## fluorinated anatase TiO2(101) slab with F densities of 5.2 nm⁻² (terminal) and 5.2 nm⁻² (bridging), C atom (bonded to 2 O and C) of intact adsorbed acetic acid, surface concentration Γ = 0.86 nm⁻²
r²SCAN+rVV10 results
minimum C–O bond length: 1.24 Å
longest C-O bond distance: 1.31 Å
C-C bond distance: 1.48 Å
height h above the top non-H atom of the adsorbate-free slab: 1.1 Å